- m-HfO₂, H–Zr defect pair (Hᵢ–Zr_{Hf}), overall spin moment 1 μB when the defect charge is 0, 0 μB when it is -1, metastable arrangement when it is -1: r²SCAN (remark: one charge is never the lowest (negative U); one charge would lose its carrier to a band; from an extrapolated curve; such barriers missed their lab check, and real ones can be far lower) Marcus barrier for electron capture in charge state 0 0.18 eV
- amorphous In-Zn oxide (In:Zn = 1:2), O atom (bonded to 1 In and 3 Zn at 1.91 to 2.09 Å), defect-free, quenched sample 1: r2SCAN with semicore states (remark: such values missed their lab check; a learned potential made the glass) ¹⁷O QCC (C_Q) 1.84 MHz
- B in hcp Ru at the symmetric tilt grain boundary with boundary plane (10-12) and rotation axis [1-210], areal solute density 1/0.69 nm⁻²: GGA-PBEsol (remark: the same calculation in r2SCAN missed its lab check) ΔE_seg for the lowest-energy segregation site, bulk Ru interstitial reference (negative = attractive) -1.00 eV
- an O vacancy near the interface of amorphous Al2O3 on amorphous InGaZn4O7, 1.0 Å into the amorphous InGaZn4O7 from interface 1: HISS (remark: one site in one model; the glass itself may hold the carrier; a lower structure may be missing; the same calculation in HSE06 missed its lab check) (+2/0) charge transition level above the VBM of amorphous InGaZn₄O₇ 3.02 eV
- gaseous MoBr(CO)2⁺, triplet, cation of: bromodicarbonylmolybdenum: B2GP-PLYP-D3(BJ)//ωB97X-D3(BJ) (remark: the singlet is spin-contaminated, so the true gap is probably about twice this; a ground state's spin is unsure) relative electronic energy of the singlet (triplet = 0) 0.25 eV
- gas-phase reaction ZrF4(CO) → ZrF4 + CO: ωB97M(2)//PBE0-D3(BJ) (remark: not checked against measurements) bond dissociation enthalpy at 298 K 27.8 kJ mol⁻¹
- single N atom inserted into amorphous Ti₄₂Si₈N₅₀, average over simulation cells, without tunneling correction: RPBE + harmonic transition-state theory on rescaled r2SCAN geometries and vibrations (remark: not checked against measurements; the glass itself settled at a site, which makes this unsure; a most stable site has a host atom moved to another place, and a lower one may have been missed; exchange with the host's own atoms wasn't searched, and may be easier; for H in metallic glasses such barriers are mostly above the measured ones; a learned potential made the glass; may be off by several orders of magnitude) log₁₀ D (D in m²/s) at 25 °C -58.3, log₁₀ D (D in m²/s) at 100 °C -47.9, log₁₀ D (D in m²/s) at 400 °C -29.5
- complexation reaction [Hf(OH)₄(H₂O)₂] + NH₃ ⇌ [Hf(NH₃)(OH)₄(H₂O)] + H₂O in aqueous medium: r2SCAN-D4/SMD//B3LYP-D4 with 12 explicit outer waters (remark: not checked against measurements, and ωB97M-V/SMD's mean absolute error on binding constants is 1.8 log units) decadic logarithm of Keq at 25 °C 1.2
- InGaZnO4 (P2/m), F on O's site next to interstitial F, Ga and Zn ordered in rows, charge +1, spin 1/2, on the O site with 2 Ga and 2 Zn at a mean 1.99 Å, about C1 symmetry: DD-PBE0 on HSE06 geometries summed spin population Σρ(F) 0.02 electrons, summed spin population Σρ(Ga) -0.01 electrons, summed spin population Σρ(In) 0.00 electrons, summed spin population Σρ(O) 0.99 electrons, summed spin population Σρ(Zn) 0.01 electrons
- Ti-alloyed polar Pca2₁ HfO₂ with Ti on 3.12% of cation sites, stress-free, one Hf₃₁TiO₆₄ SQS, homogeneous ferroelectric reversal along the tetragonal-mediated path: r2SCAN+rVV10 (remark: not checked against measurements) energy barrier for polarization reversal 78.0 meV per formula unit, total energy change on polarization reversal with the dopant configuration frozen 0.0 meV per formula unit, half of the polarisation reversal 2P_s along the c-axis 54.1 μC/cm2
- alpha-GaN, Li interstitial defect (Liᵢ), charge state +1, free-carrier scattering neglected, directionally averaged: HSE06 (partly with r2SCAN force constants) + T-matrix and Boltzmann transport (remark: the same calculation in r2SCAN missed its lab check on dopants that give free carriers; the defect's scattering is probably a little low) threshold defect concentration (10% decrease in lattice thermal conductivity κ_lat, 300 K) 1.5e+19 cm^-3, threshold defect concentration (50% decrease in lattice thermal conductivity κ_lat, 300 K) 3.6e+20 cm^-3
- the reaction WI3* → WI2* + I* on Si-terminated tetragonal WSi2(112): r2SCAN+rVV10//rev-vdW-DF2 (remark: the same calculation in rev-vdW-DF2 missed its lab check) reaction barrier measured from the adsorbed reactant 0.03 eV
- amorphous In-Ga-O with In:Ga = 3:1, O atom (neighbours In at 2.02 Å (which has 4 O), In at 2.06 Å (6 O), In at 2.22 Å (6 O); 3.05 Å from the defect) at an O vacancy holding one H (charge +1; as H on metal; the missing O was bonded to 3 In and 1 Ga; nearest metals Ga at 1.8 Å, In at 2.3 Å, In at 2.4 Å, In at 2.8 Å and In at 3.7 Å): LAK on r2SCAN geometries (remark: such values missed their lab check; a learned potential made the glass) ¹⁷O QCC (C_Q) 5.21 MHz, quadrupolar asymmetry 0.22
- BaAs3 (C2/m), r2SCAN structure, axes c < b < a: GGA-PBEsol (remark: without dispersion, so weakly bound layers or chains may lie too far apart; it has a gap, or nearly one, in some functional, so may be no metal) ρλ product (constant mean free path, from the direction-averaged conductivity) 136 ×10⁻¹⁶ Ω m²
- wurtzite-structure GaN containing 8.33 at.% magnesium and 8.33 at.% zirconium relative to total cations, zero pressure, one Ga₄₀Mg₄Zr₄N₄₈ SQS: r²SCAN (remark: not checked against measurements) thickness-extensional coupling factor squared, k_t² 3.8 %
- hydrogenated amorphous silicon carbon nitride (SiCN:H) with 39 at.% H (model composition Si₃₆N₂₂C₂₈H₅₄), reaction Si-CH3 + H2 → Si-H + CH4 of one molecule with one Si-CH3 bond, attack at the Si of one SiN2C2 unit, 1.87 Å bond taken as typical, leaving C attached to 3 H and 1 Si at 107°, 111° and 115° to this bond: r2SCAN+rVV10 (remark: this method missed its lab check on reaction energies; the glass is a bond-switching model) ΔG of reaction with the byproduct outgassed at 25 °C, 1 bar per gas -0.14 eV, ΔG of reaction with the byproduct outgassed at 400 °C, 1 bar per gas -0.21 eV, ΔG of reaction with the byproduct outgassed at 900 °C, 1 bar per gas -0.24 eV
- gaseous RhCp(CNMe), name: (cyclopentadienyl)(methyl isocyanide)rhodium: PBE0-D3(BJ)//ωB97X-D3(BJ) (remark: not checked against measurements) VDE of the anion 1.58 eV
- Mo(321) with adsorbed CH₂N: r2SCAN+rVV10//rev-vdW-DF2 (remark: the same calculation in rev-vdW-DF2 missed its lab check) reaction energy to form it from the gases CH₄, NH₃ and H₂ -0.32 eV
- an isolated pair of neutral Cl and W atoms, lowest electronic state found, relative to the separate atoms: scalar-relativistic r2SCAN (remark: not checked against measurements; lacks spin-orbit coupling, which matters here) interaction energy ΔE_int at 1 Å 131.5 eV, interaction energy ΔE_int at 1.1 Å 84.25 eV, interaction energy ΔE_int at 1.2 Å 53.41 eV, interaction energy ΔE_int at 1.3 Å 33.46 eV, interaction energy ΔE_int at 1.4 Å 20.47 eV, interaction energy ΔE_int at 1.5 Å 11.66 eV
- α-Ge, H–vacancy defect pair (Hᵢ–V_{Ge}), net magnetization 0 μB (q = -1), 1 μB (q = -2): HSE (remark: the spin is unsure; such barriers missed their lab check, and real ones can be far lower) Marcus barrier for electron capture in charge state -1 0.43 eV
- 4H-CSi (#186), interstitial C (Cᵢ), 4H polytype, charge -2, on the C site with 4 Si at 1.89 Å, atom: Si with 5 C at 1.84 to 1.97 Å, 2.0 Å from the defect: r2SCAN ΔSCF (remark: such values missed their lab check; the frozen core may make Si's shifts 10 to 20% too large) Si 2p BE shift referenced to the same crystallographic site in the pristine host -1.11 eV, Si 2p core-level shift with respect to the site-averaged pristine bulk value -1.09 eV, initial-state component of the silicon 2p XPS chemical shift, referenced to the same crystallographic site in the defect-free host -1.00 eV, final-state relaxation contribution to the Si 2p BE shift from the perfect-lattice value at the same site -0.11 eV
- near-interface V_O, monoclinic HfO₂(001) on amorphous SiO₂, m-HfO₂, 3.5 Å from interface 2, 3×Hf coordination: HSE (remark: one site in one model; this method missed its lab check) spacing of the (q/q−1) and (q+1/q) charge transition levels, U_eff = ε(q/q−1) − ε(q+1/q), at q = -1 0.06 eV
- gas-phase DEA channel SiF₂(NH₂)₂ + e⁻ → SiF₂(NH₂)⁻ + NH₂: r2SCAN-D4//ωB97X-D3(BJ) (remark: not checked against measurements) 0 K thermochemical limit for the reaction 3.26 eV
- gas-phase reaction SiF3(OiPr) → SiF3(OH) + propene: ωB97M(2)//PBE0-D3(BJ) (remark: not checked against measurements) reaction enthalpy at 298 K 65.0 kJ mol⁻¹
- gaseous BCl3(OH2), name: aquatrichloroboron: binary-encounter-Bethe (BEB) theory on Hartree-Fock orbitals with an ωB97M-V threshold (remark: not checked against measurements) total electron impact ionisation cross-section at 100 eV 12.8 Å², total electron impact ionisation cross-section at 200 eV 10.0 Å², total electron impact ionisation cross-section at 500 eV 5.85 Å², total electron impact ionisation cross-section at 1000 eV 3.53 Å²
- bare Pt(111), Mo(C6H6)2 adsorbed, 1.07 nm² cell, gas at 10 Pa: transition-state theory on optB88-vdW//r2SCAN+rVV10 (remark: not checked against measurements; crowded by its periodic images; its electronic state is in doubt; the adsorbed molecule has a nearly broken bond) log10 of the fractional coverage of physisorbed or chemisorbed intact molecules in equilibrium with the gas at 250 °C, not counting reactions 0.0
- an O vacancy with added N near the interface of amorphous Al2O3 on amorphous InGa3Zn2O8, 1.2 Å into the amorphous Al2O3 from interface 1: HSE (remark: one site in one model) M_tot (spin) for charge state +3 2 μB, shortest bond length of the N atom, to O, charge state +3 1.242 Å, q_IAO(N), charge state +3 -0.12 e, Hirshfeld spin moment of the N atom carrying the most spin, charge state +3 1.16 μB
- β-Si3N4(0001) with 6.0 NH2 and 6.0 NH per nm², surface N atom (bonded to 2 H and Si, and to Hf of the adsorbate; 0.1 Å above the adsorbate-free surface's top heavy atom; one of 3 alike) beside the adsorbed product of the step N-HfCl2(NH2)* + NH3 → N-HfCl(NH2)2* + HCl (earlier: HfCl4 binds at N-H and loses Cl as HCl, then NH3 replaces the grafted group's Cl with NH2, releasing HCl), coverage 0.67 per nm²: PBEsol ΔSCF on r2SCAN+rVV10 geometries (remark: its lab check passed, but had no case like this; the product may have lower forms) N 1s core ionization energy (relative to the vacuum level of the surface with no adsorbate, calibrated using one experimental peak) 402.11 eV, N 1s BE shift from the substrate signal 1.55 eV
- Pt5TlSi (P4/mmm), r2SCAN structure: LAK average carrier speed at the Fermi level 6.44 ×10⁵ m/s
- CuInP2S6-type monolayer of CuInP2Se6 at the transition state of uniform reversal with its dipole like the polar form's, the polar form is taken with its dipole pointing up, in an applied vertical field D/ε0, positive upward, atoms held fixed: DFT-LDA (remark: not checked against measurements) energy relative to its polar form at 2 V/nm 64.43 meV per 10-atom cell
- cubic Dy₂O₃, O-site Si (Si_{O}): G0W0 from r2SCAN + r2SCAN relaxation energies (remark: an unsure finite-size correction; a charge may not be stable; the host's gap may be too narrow; not converged with the cell's size; not checked against measurements; 4f levels left out) transition level ε(6+/5+) measured from the VBM 2.26 eV
- surface dissociation step CO₂* + * → CO* + O* on Al/Sc-terminated Al₃Sc(111): harmonic transition-state theory on optB88-vdW//rev-vdW-DF2 (remark: the same calculation in rev-vdW-DF2 missed its lab check on barriers) log10 k_fwd (s⁻¹) at 200 °C 10.8, log10 k_fwd (s⁻¹) at 300 °C 11.4, log10 k_fwd (s⁻¹) at 400 °C 11.9, log10 of the backward rate constant in site⁻¹ s⁻¹ at 300 °C and unit coverages -3.0, log10 γ at 300 °C, γ = reaction probability per gas-surface collision 0.0